Calculated properties

Rh(cyclo[CH2CHCHCHCHCH])(MeCp) adsorbed on Rh(211) by rev-vdW-DF2 (remark: a bond is so stretched that an adsorbate may be little more than its pieces) => nearest-neighbour distance from adsorbate Rh to surface Rh 2.57 Å, shortest C-Rh distance (adsorbate C, surface Rh) 2.14 Å, d_max(C-C) within the adsorbate 1.53 Å, Rh–C bond length in the adsorbate 2.10 Å